Crystal  Symmetry  Functional  Remark  BaMgGa4–BaMgIn4 mixing energy (P6/mmm endmembers as reference) [meV/atom]
Ba1 Ga1 In3 Mg1  P3m1  optB86b-vdW  doubtful: it includes the strain energy of another functional's geometry  19.71